DFT results

When the (010) surface of ScNbO4 (space group C2/c) (5.2 Å film) is calculated with WC (remark: doubtful: the cells may differ in a second way, such as a distortion that only some of them made, so their differences needn't come from the stated change), the ionization potential is 6.4 eV.
When a neutral B interstitial in Zn$_4$RhZr$_5$ (space group P4/mmm, No. 123) (40-atom cell, μ$_i$ = μ$_i$(pure element)) is calculated with BEEF-vdW (remark: doubtful: it includes the strain energy of another functional's geometry), the E$_f$ is 0.2 eV.
We ran DFT-LDA on the (110) surface of AlRu$_3$Ti$_2$ (space group P4/mmm, No. 123) (8.6 Å thin film) (remark: doubtful: it includes the strain energy of another functional's geometry) and found that its E$_{surf}$ is 2.9 J/m^2.
We ran r2SCAN meta-GGA on the (100) surface of Pd$_6$Ca$_2$Sb (space group C2/m, No. 12) (14.2 Å thin film) and found that its mean nearest-neighbour (NN) spacing is 2.674 angstrom, its vertical distance between the film's topmost and bottommost nuclei is 12.26 angstrom and its shortest interatomic distance is 2.543 angstrom.
We ran rVV10 on Ge$_3$AsP$_2$ (space group C2/m, No. 12) (remark: without LO-TO splitting) and found that its ω$_{max}$(Γ) is 344 cm⁻¹.
When a Zr-on-Ga substitution (2-fold site) in Ga$_3$Fe (space group P4$_2$/mnm, No. 136) (on 1 of 24 sublattice sites) is calculated with r²SCAN+rVV10 (remark: doubtful), the cell spin magnetic moment is 1 μB and the maximum atom-resolved spin moment is 0.749 μB.
We ran AM05 on the (10$\bar{1}$0) surface of In$_3$CuPt$_2$La$_3$ (space group P$\bar{6}$2m, No. 189) (20.0 Å thin film) and found that its work function φ is 2.2 eV.
We ran r2SCAN meta-GGA on a B-on-C substitution (next to 3 Hf and 3 Zr) in Zr$_2$Hf$_2$C$_3$ (space group P$\bar{1}$, No. 2) (on 1 of 12 sublattice sites) and found that its substitutional energy is 1.2 eV.
When the (010) surface of double perovskite TaYSr$_2$O$_6$ (8.8 Å thin film) is calculated with DFT-LDA, the ionization potential is 5.6 eV.
When the (10$\bar{1}$0) surface of NaKRbSb (space group P$\bar{3}$m1, No. 164) (9.7 Å thin film) is calculated with MS1, the electron affinity (EA) is 2.1 eV.
We ran GGA-PBEsol on an Au-on-Pt substitution (site 2 of 2) in Pt$_4$ScMgSi$_2$ (space group Amm2, No. 38) (on 1 of 12 sublattice sites) and found that its density of states within about 0.4 eV of the Fermi energy is 0.286 states/eV per atom.
We ran HSE06 hybrid DFT on the (110) surface of ordered Mg$_{0.5}$Zn$_{0.5}$Te (space group I$\bar{4}$2d, No. 122) (20.0 Å thin film) and found that its mean nearest-neighbour (NN) spacing is 2.676 angstrom, its vertical distance between the film's topmost and bottommost nuclei is 18.37 angstrom and its shortest interatomic distance is 2.585 angstrom.
We ran LMBJ on a Mg-on-Ge substitution in pyrite-type GeN$_2$ (25% Mg doping) and found that its theoretical energy gap between occupied and unoccupied states is 0.000 eV.
When palladium substituting for platinum (next to 8 Pt and 4 Y) in tetragonal YMnPt<sub>6</sub> (space group No. 123) (1 of 24 replaced) is calculated with GGA-PBEsol, the substitutional energy is 0.1 eV.
When GaMo$_4$S$_8$ (space group F$\bar{4}$3m, No. 216) is calculated with TM, the spin polarization near the Fermi level is -17.24 % and the maximum atom-resolved spin moment is 0.206 μB.
We ran HSE06 hybrid DFT on Ti$_2$ZrNbAs$_2$ (space group Cmcm, No. 63) and found that its formation energy per atom is -1.0 eV/atom.
Experiment gives undoped SnO2 (P42/mnm) a band gap of 3.62 eV (300 K). When an Au-on-Sn substitution in rutile SnO$_2$ (12.5% Au doping) is calculated with HSE06 hybrid DFT (remark: doubtful: a missing or small moment may come from starting with too little spin, or none), the theoretical maximum gap around the Fermi energy is 1.430 eV, the theoretical energy gap between occupied and unoccupied states is 0.000 eV, the cell spin magnetic moment is 0.000 μB and the maximum atom-resolved spin moment is 0.000 μB.
We ran PBEsol+DMFT on GaPt$_3$Fe (space group C2/c, No. 15) and found that its max. long-lived d moment (PM state) is 2.797 μB and its largest instantaneous d-electron local moment is 2.950 μB.
When a (110) thin film of ZnCu$_2$Au (approximately 9 Å in thickness, {101}-oriented with respect to the parent tetragonal axes) is calculated with HSEsol, the work function φ is 4.9 eV.
We ran GGA-PBEsol on the (100) surface of NiCoSi$_4$ (space group Pmmn, No. 59) (5.6 Å thin film) and found that its E$_{surf}$ is 1.9 J/m^2.
We ran r2SCAN meta-GGA on a B-on-C substitution (next to 2 Al) in Al$_3$Y$_5$C$_4$ (space group P4/mbm, No. 127) (12.5% B doping) and found that its density of states within about 0.4 eV of the Fermi energy is 0.289 states/eV per atom.
We ran HSE06 hybrid DFT on the (001) surface of Al$_2$Fe$_8$Si (space group C2/m, No. 12) (15.8 Å thin film) and found that its theoretical E$_g$ is 0.0 eV.
We ran Stillinger-Weber (force field) on ordered CdS$_{0.75}$Te$_{0.25}$ (space group Cm, No. 8) and found that its volume per atom is 27 A^3/atom.
We ran r2SCAN meta-GGA on the (0001) surface of NiFe$_3$ (space group R$\bar{3}$m, No. 166) (5.7 Å thin film) and found that its mean nearest-neighbour (NN) spacing is 2.368 angstrom, its vertical distance between the film's topmost and bottommost nuclei is 4.673 angstrom and its shortest interatomic distance is 2.316 angstrom.
When ordered BaS$_{0.25}$Se$_{0.75}$ (space group R$\bar{3}$m, No. 166) is calculated with r2SCAN meta-GGA, the a is 4.660 angstrom and the c lattice constant is 45.67 angstrom.
When undoped InAgS2 (chalcopyrite, I-42d) is measured, the band gap is 1.9 eV. When a Tl-on-In substitution in chalcopyrite InAgS$_2$ (on 1 of 8 sublattice sites) is calculated with AM05, the theoretical maximum gap around the Fermi energy is 0.265 eV and the theoretical energy gap between occupied and unoccupied states is 0.265 eV.
When InTi$_2$Hf$_3$ (space group Cmmm, No. 65) is calculated with GGA-PBEsol, the density of states within about 0.2 eV of the Fermi energy is 1.220 states/eV per atom, the Hill-averaged shear modulus G$_H$ is 45.81 GPa, the Young's modulus (Voigt–Reuss–Hill average) is 120.8 GPa, the Hill-averaged Poisson ratio is 0.319, the polycrystalline longitudinal sound velocity is 4.053 km s⁻¹ and the aggregate shear-wave velocity V$_S$ is 2.092 km s⁻¹.
We ran HSE06 hybrid DFT on a neutral S vacancy (site 3 of 3) in Zn$_6$S$_3$Se$_2$Te (space group P3m1, No. 156) (periodic cell with 36 atoms) and found that its theoretical maximum gap around the Fermi energy is 1.051 eV and its theoretical energy gap between occupied and unoccupied states is 1.051 eV.
We ran DFT-LDA on a Cd-on-In substitution (site 2 of 2) in ordered MgIn$_{0.8}$Ga$_{0.2}$ (space group P4/mmm, No. 123) (on 1 of 16 sublattice sites) (remark: doubtful: it includes the strain energy of another functional's geometry) and found that its substitutional energy is -0.1 eV.
We ran PET-OMat-S (machine-learned potential) on HgCd$_2$STe$_2$ (space group I$\bar{4}$m2, No. 119) and found that its volume per atom is 33 A^3/atom.
We ran HSE06 hybrid DFT on the (010) surface of GaCu$_2$CaGe (space group Imm2, No. 44) (12.2 Å thin film) and found that its density of states within about 0.2 eV of the Fermi energy is 0.380 states/eV per atom.
When ordered MnAl$_{0.5}$Ga$_{0.5}$Ge (space group Imma, No. 74) is calculated with PET-OMat-S (machine-learned potential), the aggregate shear-wave velocity V$_S$ is 2.903 km s⁻¹ and the θ$_D$ from the mean sound velocity is 391.0 K.